{"compound": "hydroxylated wurtzite ZnO(0001) with 5.6×10¹⁴ cm⁻² bridging OH groups", "system": "reaction O-ZnEt* → O-ZnH* + CH2=CH2 (β-hydride elimination; following O-H* + ZnEt2 → O-ZnEt* + C2H6; the grafted Zn is bonded to one O and one OH of the surface), 1.08 nm² surface cell", "method": "r2SCAN+rVV10", "remark": "not checked against measurements; the polar slab has an unscreened field", "activation barrier [eV]": 1.70, "reverse barrier (from the adsorbed products) [eV]": 0.67}
{"compound": "otherwise H-covered Si(001)-2×1", "system": "reaction SiCl3* + H* → SiCl2* + HCl(g) (elimination from an adsorbed fragment; the group's Cl leaves with the other site's H) at neighbouring atoms of two dimers in one row (Si-SiCl3 and Si-H), 2.36 nm² cell", "method": "rev-vdW-DF2//r2SCAN+rVV10", "remark": "not checked against measurements; a lower path may exist", "activation barrier [eV]": 3.04}
{"compound": "H-passivated Si(001)-(2×1)", "system": "reaction SiHCl(g) + H* → SiH2Cl* (insertion in a surface bond) at a surface Ge atom next to Ge, 2.36 nm² surface cell", "method": "rev-vdW-DF2//r2SCAN+rVV10", "remark": "not checked against measurements; a lower path may exist", "activation barrier (from the adsorbed state) [eV]": 0.17, "transition-state energy (relative to the separated reactants) [eV]": -0.71, "reverse barrier [eV]": 1.69}
{"compound": "Cu₂O(100) with a bridging OH density of 5.6 nm⁻², as a model of the native oxide on Cu", "system": "reaction AlMe2(OiPr) → AlMe(OiPr)* + Me* (AlMe2(OiPr) = isopropoxodimethylaluminium), 1.43 nm² supercell", "method": "rev-vdW-DF2//r2SCAN+rVV10", "remark": "r2SCAN+rVV10 missed its lab check on barriers; includes a rearrangement of the surface", "activation barrier (from the adsorbed state) [eV]": 1.12}
{"compound": "α-cristobalite SiO2(101) with 4.9 single silanols per nm²", "system": "reaction OH* + BuSH → SBu* + H2O (BuSH = butanethiol), 1.63 nm² cell", "method": "ωB97M-V//r2SCAN+rVV10", "remark": "r2SCAN+rVV10 missed its lab check on barriers", "activation barrier (from the adsorbed state) [eV]": 1.67, "transition-state energy (relative to the separated reactants) [eV]": 0.99}
{"compound": "hydroxylated α-Al2O3(0001), with 15.3 bridging OH per nm²", "system": "reaction (O)2AlMe* + H2O → (O)2Al(OH)* + CH4 (co-reactant's ligand exchange; following O-H* + AlMe3 → O-AlMe2* + CH4 and then O-H* + O-AlMe2* → (O)2AlMe* + CH4; the grafted Al is bonded to one Al, two O and one OH of the surface), 1.37 nm² cell", "method": "ωB97M-V//r2SCAN+rVV10", "remark": "r2SCAN+rVV10 missed its lab check on barriers; a higher saddle may lie on the way", "activation barrier (from the adsorbed state) [eV]": 1.25, "transition-state energy (relative to the separated reactants) [eV]": 0.62, "reverse barrier (from the adsorbed products) [eV]": 1.65}
{"compound": "bare TiN(100)", "system": "reaction C5H4N* + H2 → pyridine + H* at a full inhibitor layer of pyridine (bound by pyridine → C5H4N* + ½ H2; 4.5 per nm²), 1.78 nm² cell", "method": "rev-vdW-DF2//r2SCAN+rVV10", "remark": "r2SCAN+rVV10 missed its lab check on layers' densities and losses", "activation barrier (from the adsorbed state) [eV]": 0.62, "transition-state energy (relative to the separated reactants) [eV]": 0.50, "reaction energy (from the separated reactants to the adsorbed products) [eV]": -0.40, "reaction energy (from the separated reactants to the separated products) [eV]": 0.69, "desorption energy of the gaseous product [eV]": 1.10}
{"compound": "(0001)-oriented β-Si₃N₄ covered by NH₂ and NH species at respective areal densities of 6.0 and 6.0 per nm²", "system": "etch step (*N)2SiF2 + MeOH(g) → (*N)SiF2(OCH3) + *NH (MeOH breaking the Si-N back bond; once the site has reacted with 1 HF; the site also has a dative bond to *NH2), 1.50 nm² surface cell", "method": "RPBE//r2SCAN+rVV10", "remark": "r2SCAN+rVV10 missed its lab check on barriers", "activation barrier (from the adsorbed state) [eV]": 2.40, "transition-state energy (relative to the separated reactants) [eV]": 2.21}
{"compound": "4H-SiC(0001), with one H on each top Si atom", "system": "reaction Si-H* + MoO2Cl2 → Si-MoO2Cl* + HCl (ligand exchange on a hydrogen-ended surface), 0.98 nm² surface cell", "method": "HSE06-D3(BJ)//r2SCAN+rVV10", "remark": "not checked against measurements; a spin crossing wasn't calculated; on the hexagonally stacked one of this polytype's two terraces; the saddle covers only part of the step", "activation barrier (from the adsorbed state) [eV]": 0.99, "transition-state energy (relative to the separated reactants) [eV]": 0.55}
{"compound": "amorphous MoO3 with 4.1 OH per nm² (a model of molybdenum's native oxide)", "system": "reaction H2 → H* + H*, 1.46 nm² cell", "method": "rev-vdW-DF2//r2SCAN+rVV10", "remark": "r2SCAN+rVV10 missed its lab check on barriers; one patch of a glass that a learned potential made", "activation barrier (from the adsorbed state) [eV]": 1.60, "transition-state energy (relative to the separated reactants) [eV]": 1.48}
{"compound": "bare GaAs(110) surface", "system": "reaction In (adatom) + Ga (top layer) → In (top layer) + Ga (adatom) (an adatom's exchange into the top layer), 1.35 nm² surface cell", "method": "rev-vdW-DF2//r2SCAN+rVV10", "remark": "not checked against measurements", "activation barrier [eV]": 1.30, "reverse barrier [eV]": 0.86}
{"compound": "otherwise bare Ge(001)-(2×1)", "system": "reaction Cl* + H* → HCl(g) (recombinative desorption) at the two atoms of one dimer (Ge-Cl and Ge-H), 2.56 nm² surface cell", "method": "HSE06-D3(BJ)//r2SCAN+rVV10", "remark": "r2SCAN+rVV10 missed its lab check on barriers", "activation barrier [eV]": 1.63, "reverse barrier (from the adsorbed products) [eV]": 0.05, "overall barrier (largest rise from any state to a later one, desorption included) [eV]": 1.90}
{"compound": "HfO₂ (amorphous, 6.7 surface F per nm²)", "system": "reaction F* + SiMe3(NMe2) → NMe2* + SiMe3F (SiMe3(NMe2) = (dimethylamino)trimethylsilane), 1.19 nm² supercell", "method": "rev-vdW-DF2//r2SCAN+rVV10", "remark": "r2SCAN+rVV10 missed its lab check on barriers; one patch of a glass that a learned potential made; the slab has a lower form", "activation barrier (from the adsorbed state) [eV]": 1.52, "transition-state energy (relative to the separated reactants) [eV]": 0.24}
{"compound": "clean Ru(0001)", "system": "reaction TiCl4 → TiCl4* (between the inhibitors) at a full inhibitor layer of bis(dimethylamino)dimethylsilane (bound by SiMe2(NMe2)2 → SiC6H17N2* + ½ H2; 1.9 per nm²), 1.57 nm² supercell", "method": "rev-vdW-DF2//r2SCAN+rVV10", "remark": "not checked against measurements; the adsorbed precursor is ionized, so this holds only at about one per cell; the inhibitors move aside, over an unknown barrier; the top may be a constrained point on the way into the layer", "activation barrier (from the adsorbed state) [eV]": 0.38}
{"compound": "amorphous Si4O5N2", "system": "reaction Si-N + HF → Si-F + H-N of one molecule with one Si-N bond, at the bond with the lowest transition state found", "method": "rev-vdW-DF2 on r2SCAN+rVV10 geometries", "remark": "barely checked against measurements; a learned potential made the glass; probably about 0.2 eV too low, to judge by coupled cluster on molecules; the attacked bond doesn't fully break", "activation barrier (from the molecule's lowest state beside the bond) [eV]": 0.24}
{"compound": "otherwise clean GaN(10-10), with one In atom in the nearest like top site that isn't bonded to the site", "system": "reaction H* + H* → H2(g) (recombinative desorption) at two bonded surface atoms (Ga-H and N-H), 1.32 nm² surface cell", "method": "rev-vdW-DF2//r2SCAN+rVV10", "remark": "r2SCAN+rVV10 missed its lab check on barriers", "activation barrier [eV]": 2.39, "reverse barrier (from the adsorbed products) [eV]": 0.76}
{"compound": "amorphous Si₂N₂O surface model with NH₂, OH and NH groups at respective areal densities of 1.7, 3.4 and 3.4 nm⁻²", "system": "reaction PH3 → PH2* + H* (with the H going to the surface's N or O, opening one of the surface's Si-N bonds), 1.18 nm² supercell", "method": "ωB97M-V//r2SCAN+rVV10", "remark": "r2SCAN+rVV10 missed its lab check on barriers; its edge-sharing tetrahedra may be unusually reactive; one patch of a glass that a learned potential made; the slab has a lower form", "activation barrier (from the adsorbed state) [eV]": 2.00, "transition-state energy (relative to the separated reactants) [eV]": 1.63}
{"compound": "clean GaN(10-10)", "system": "reaction B(C2H5)3(g) → B(C2H5)2* + C2H5* (dissociative adsorption; B(C2H5)2 goes to the N atom and C2H5 to the Ga atom) at two top atoms that surface each other across a trough (bare Ga and bare N), 1.32 nm² cell", "method": "rev-vdW-DF2//r2SCAN+rVV10", "remark": "r2SCAN+rVV10 missed its lab check on barriers", "activation barrier (from the adsorbed state) [eV]": 0.58, "transition-state energy (relative to the separated reactants) [eV]": -0.84, "reverse barrier [eV]": 0.78, "overall barrier (largest rise from any state to a later one) [eV]": 0.58}
{"compound": "pristine anatase TiO₂(001)", "system": "etch step *TiF + HF(g) → *TiF-F + H (on 1 OH) (HF splitting its H-F bond; once the site has reacted with 1 HF), 1.28 nm² surface cell", "method": "RPBE//r2SCAN+rVV10", "remark": "not checked against measurements; a barrierless path may exist; a lower path may exist", "activation barrier (from the adsorbed state) [eV]": 0.88, "transition-state energy (relative to the separated reactants) [eV]": 0.66, "reverse barrier [eV]": 0.84}